Calculated properties

[DFT-PBE] CsO3Cl [Pmn21], (100) surface, 9.8 Å film: surface formation energy = 0.1 J m-2
[DFT-r2SCAN] TaTi3Si2Ge2 [Pmmm], neutral point defect v_Ti (site 1 of 3), 32 atoms per supercell: average DOS within approximately ±0.4 eV of the Fermi level = 0.558 states/eV per atom
[MACE-MPA-0 (machine-learned potential)] MoCrSiGe [P2_1] (remark: without LO-TO splitting): maximum zone-center phonon frequency (no LO-TO splitting) = 373 cm^-1
[DFT-PBEsol] rutile MoO2 [P42/mnm], (100) surface, 4.6 Å film (remark: doubtful): maximum local spin moment = 0.560 μB
[DFT-PBEsol] Fe2PtPd [Pmmm], (110) surface, 8.7 Å film: work function Φ = 5.0 eV
[DFT-PBE] Fe2CoNi [Cm], (010) face, d_slab = 3.8 Å: work function Φ = 4.3 eV
[optB88-vdW] WMoSe4 [C2/m], sheet, 1 layer (remark: doubtful: it includes the strain energy of another functional's geometry): ΔEf = -0.5 eV atom⁻¹
[PBE+D3(BJ)] ZrTiSe4 [P2/m], sheet, 1 layer: cleavage energy = 0.5 J m-2
[r2SCAN+D3(BJ)] NbWS2Se2 [P3m1], point defect Sb_Se (next to 3 Nb), 1/8 substitution: substitution energy = 1.7 eV
[DFT-PBE] Y2In [P6_3/mmc] (remark: doubtful: it includes the strain energy of another functional's geometry): ΔEf = -0.4 eV atom⁻¹
[RPBE] Hf4PtS8Se2, ultrathin sheet: electron affinity χ = 4.9 eV
[DFT-HSE06] Mg4TeO7 [F-43m], point defect Al_Mg, 1/8 substitution (remark: doubtful): theoretical largest Eg near the Fermi energy = 1.321 eV, net μ_spin per cell = 0.250 μB, maximum local spin moment = 0.055 μB
[vdW-DF-cx] 2H-molybdenum ditelluride [P6_3/mmc], ultrathin sheet, 2-layer-thick film (remark: doubtful): electron band mass = 0.57 m₀
[HSE06@PBE] beta-Si3N4 [P63/m]: theoretical band gap Eg = 5.8 eV [experiment: Si3N4 (amorphous): band gap 5.0 eV (stoichiometric)]
[r2SCAN+rVV10] AlBNP [P-6m2], C substituting for N, 1 in 12: net μ_spin per cell = 1 μB, maximum local spin moment = 0.333 μB
[DFT-PBEsol] MgPdO2 [R-3m], (10-10) face, d_slab = 3.5 Å: average DOS within approximately ±0.2 eV of the Fermi level = 0.738 states/eV per atom
[PET-OMat-S+D3(BJ) (machine-learned potential)] BaSr3S6 [Imm2]: highest zone-center phonon frequency of the computed cell = 473.6 cm^-1, excess enthalpy over a mechanical mixture of I41md Ba2S3 and I41md Sr2S3 = 19.36 meV per atom
[revPBE] AuAg [R-3m], (11-20) face, d_slab = 8.8 Å (remark: doubtful: it includes the strain energy of another functional's geometry): surface formation energy = 0.7 J m-2
[PW91] Sr2HfRuO6 [I4/m], (100) face, d_slab = 5.6 Å: ionization potential = 3.8 eV
[DFT-PBEsol] In2Si2O7 [C2/m], (110) surface, 15.6 Å film: surface formation energy = 0.9 J m-2
[HSEsol] Ga2Al3P2As3 [Imm2], (100) surface, 7.9 Å film: theoretical band gap Eg = 1.7 eV
[DFT-r2SCAN] Ag2ReTcO8 [I-4], neutral point defect v_Ag (site 1 of 2), 24 atoms per supercell: mean radial shift ⟨Δr⟩ of the defect's first neighbours (negative if inward) = 0.100 Å, maximum atomic displacement in the host lattice = 0.289 Å
[rev-vdW-DF2] SnGeTeSe [Pm]: ΔEf = -0.2 eV atom⁻¹
[DFT-PBE] CdHgTe2 [R3m], (11-20) face, d_slab = 9.4 Å: ionization potential = 5.1 eV